DFT results

According to r²SCAN, magnesium- and hafnium-codoped wurtzite Al₀.₆₇Sc₀.₃₃N, with 2.08% and 2.08% of cation sites occupied, respectively (stress-free, Al₃₀Sc₁₆HfMgN₄₈ SQS supercell, one configuration, monodomain) (remark: the same calculation in r2SCAN+rVV10 missed its lab check) has a piezoelectric charge coefficient (d33) of 22.8 pm/V, a piezoelectric charge coefficient (d31) of -8.1 pm/V, a piezoelectric charge coefficient (d15) of -2.2 pm/V and a film piezoelectric modulus d33,f under substrate clamping, along c of 12.29 pm/V.

At the r²SCAN level, wurtzite GaN with Sc on 50% of the cation sites (stress-free, one quasi-random Ga24Sc24N48 cell, single domain) (remark: the same calculation in r2SCAN+rVV10 missed its lab check) shows a piezoelectric charge coefficient (d33) of 37.2 pm/V, a piezoelectric charge coefficient (d31) of -13.0 pm/V, a piezoelectric charge coefficient (d15) of -2.1 pm/V and a film piezoelectric modulus d33,f under substrate clamping, along c of 16.10 pm/V.

At the GGA-PBEsol level, polar orthorhombic (Pca21) HfO₂ with Lu on 6.25% of the cation sites and Nb on 6.25% of the cation sites (no applied stress, random alloy modelled by one Hf₂₈Lu₂Nb₂O₆₄ SQS, single-domain, axis convention: 1 the longest axis, 3 parallel to P on the fluorite-referenced branch) (remark: not checked against measurements) shows a piezoelectric charge coefficient (d33) of -1.9 pm/V, a piezoelectric charge coefficient (d31) of -3.1 pm/V, a piezoelectric charge coefficient (d32) of -1.9 pm/V, a piezoelectric charge coefficient (d15) of -2.7 pm/V, a piezoelectric charge coefficient (d24) of 8.2 pm/V and a film piezoelectric modulus d33,f under substrate clamping, along c of -3.52 pm/V.

At the GGA-PBEsol level, magnesium- and zirconium-codoped wurtzite GaN, with 4.17% and 4.17% of cation sites occupied, respectively (stress-free, Ga₄₄Mg₂Zr₂N₄₈ SQS supercell, one configuration, monodomain) (remark: the same calculation in r2SCAN+rVV10 missed its lab check) shows a piezoelectric charge coefficient (d33) of 3.8 pm/V, a piezoelectric charge coefficient (d31) of -1.8 pm/V, a piezoelectric charge coefficient (d15) of -3.5 pm/V and a film piezoelectric modulus d33,f under substrate clamping, along c of 2.73 pm/V.

According to r2SCAN+rVV10, polar orthorhombic (Pca21) HfO₂ with Sc on 6.25% of the cation sites and Nb on 6.25% of the cation sites (no applied stress, random alloy modelled by one Hf₂₈Sc₂Nb₂O₆₄ SQS, single-domain, axis convention: 1 the longest axis, 3 parallel to P on the fluorite-referenced branch) (remark: not checked against measurements) has a piezoelectric charge coefficient (d33) of -1.9 pm/V, a piezoelectric charge coefficient (d31) of -3.1 pm/V, a piezoelectric charge coefficient (d32) of -1.9 pm/V, a piezoelectric charge coefficient (d15) of -2.8 pm/V, a piezoelectric charge coefficient (d24) of 6.9 pm/V and a film piezoelectric modulus d33,f under substrate clamping, along c of -3.46 pm/V.

At the GGA-PBEsol level, sodium- and aluminum-codoped wurtzite ZnO, with 4.17% and 4.17% of cation sites occupied, respectively (stress-free, Zn₄₄Na₂Al₂O₄₈ SQS supercell, one configuration, monodomain) (remark: the same calculation in r2SCAN+rVV10 missed its lab check) shows a piezoelectric charge coefficient (d33) of 11.8 pm/V, a piezoelectric charge coefficient (d31) of -5.9 pm/V, a piezoelectric charge coefficient (d15) of -13.2 pm/V and a film piezoelectric modulus d33,f under substrate clamping, along c of 5.89 pm/V.

According to GGA-PBEsol, wurtzite Al0.67Sc0.33N with Ca on 8.33% of the cation sites and O on 8.33% of the anion sites (stress-free, one quasi-random Al28Sc16Ca4N44O4 cell, single domain) (remark: the same calculation in r2SCAN+rVV10 missed its lab check) has a piezoelectric charge coefficient (d33) of 31.7 pm/V, a piezoelectric charge coefficient (d31) of -12.0 pm/V, a piezoelectric charge coefficient (d15) of -3.7 pm/V and a film piezoelectric modulus d33,f under substrate clamping, along c of 14.51 pm/V.

At the GGA-PBEsol level, Ti-doped polar orthorhombic ZrO₂ (Pca2₁) with Ti on 25% of cation sites (no applied stress, random alloy modelled by one Zr₂₄Ti₈O₆₄ SQS, single-domain, axis convention: 1 the longest axis, 3 parallel to P on the fluorite-referenced branch) (remark: not checked against measurements; uncertain, as one strain is very soft; functionals disagree widely) shows a piezoelectric charge coefficient (d33) of -4.4 pm/V.